r2SCAN gives Mg8Ga11Sn8As27 (I-4) a shear modulus of elasticity of 30 GPa and an E of 77 GPa.
r2SCAN+rVV10 gives MgSnTe2 (R-3m) a shear modulus of elasticity of 27 GPa and an E of 67 GPa.